Computed values

[RPBE//rev-vdW-DF2] SiBr3CH3 adsorbed on the Si-terminated (112) surface of tetragonal MoSi2 (remark: the same calculation in rev-vdW-DF2 missed its lab check): Ead (negative = bound) = 0.22 eV, formation energy (gas-phase reference states: CH4, SiH4, HBr, H2) = -1.65 eV
[harmonic transition-state theory on r²SCAN+rVV10//rev-vdW-DF2] surface reaction SiO(ads) → O(ads) + Si(ads) on Rh(211) (remark: the same calculation in rev-vdW-DF2 missed its lab check on barriers; the slab's lower magnetic state isn't used): log10 of the forward rate coefficient in s⁻¹ at 200 °C = -3.7, log10 of the forward rate coefficient in s⁻¹ at 300 °C = -0.8, log10 of the forward rate coefficient in s⁻¹ at 400 °C = 1.2, log₁₀(k_−1/s⁻¹), reverse step, per site with θ = 1 for each reacting adsorbate, T = 300 °C = 2.2, log10 of the reactive sticking coefficient at 300 °C = 0.0
[r2SCAN] amorphous multicomponent oxide with In, Ga and Zn cations in a mole ratio of 2:1:1, Ga atom (bonded to 4 O; 3.02 Å from the defect) at interstitial H (charge +1; as a hydroxyl; nearest metals Zn at 2.6 Å, In at 2.6 Å, In at 2.6 Å, Zn at 3.0 Å and Ga at 3.0 Å) (remark: such values missed their lab check; a learned potential made the glass): ⁷¹Ga quadrupolar coupling constant C_Q = -19.7 MHz, EFG tensor asymmetry = 0.56
[r²SCAN-D4//rev-vdW-DF2] solid In(C4H10NO)(Me)2 (C4H10NO has SMILES CNCCC[O-]), molecular crystal, space group P21, 2 formula units per primitive cell, hypothetical packing copied from the Ga analogue (remark: the same calculation in rev-vdW-DF2 missed its lab check on differences between like compounds; the real compound may be bridged, and far less volatile): static sublimation energy without vibrational contributions = 118.4 kJ mol⁻¹, latent heat of sublimation at 298 K = 112.1 kJ mol⁻¹, dispersion component (D4) of the static energy of sublimation = 43.9 kJ mol⁻¹
[one-shot HSE06 on r²SCAN+rVV10 orbitals and geometries] a free-standing (-101) film of 7 cation layers cut from monoclinic (P21/c) Hf0.5Zr0.5O2, Hf and Zr in alternate planes, bare (remark: this method missed its lab check; the k-mesh can miss a band edge): ionization energy from the bulk VBM averaged over both surfaces = 7.44 eV
[r²SCAN+rVV10//rev-vdW-DF2] Si3H8 adsorbed on the Si/Ti-terminated Ti5Si3(0001) surface (remark: the same calculation in rev-vdW-DF2 missed its lab check on binding energies; run without spin, with rev-vdW-DF2's change with spin added; the program warned about an electronic state): Gibbs adsorption energy within the harmonic approximation at 200 °C and 10 Pa = -1.38 eV, Gibbs adsorption energy within the harmonic approximation at 300 °C and 10 Pa = -1.10 eV, Gibbs adsorption energy within the harmonic approximation at 400 °C and 10 Pa = -0.82 eV
[ωB97X-D3(BJ)] gaseous Sn(NH2)2⁻, doublet, anion of: diamidotin: Hirshfeld atomic charge of Sn = -0.28 e, q_Hirshfeld per amido ligand = -0.36 e, Hirshfeld spin on Sn = 0.87, lowest integrated Hirshfeld spin density on an amido (NH2) ligand = 0.06, highest sum of Hirshfeld atomic spin populations over one amido ligand = 0.07
[r²SCAN+rVV10] OH-terminated amorphous SiO2 (4.1 OH nm⁻²), reaction O-H* + Mo(PhEt)2 → O-Mo(PhEt)(PhEt·H)* (Mo(PhEt)2 = bis(ethylbenzene)molybdenum) at a full inhibitor layer of (dimethylamino)trimethylsilane (bound by SiMe3(NMe2) + H* → SiC3H9* + C2H7N; 2.8 per nm²), less one molecule per cell,, 1.45 nm² cell (remark: not checked against measurements; one patch of a glass that a learned potential made; the slab has a lower form): ΔE_rxn (separated reactants → adsorbed products) = -0.07 eV